First-principles data

ordered Ge0.5Sn0.5O2 in P21/m, no. 11 by MACE-MPA-0+D3(BJ) (machine-learned potential) (remark: doubtful) -> atomic volume 12.4 A^3/atom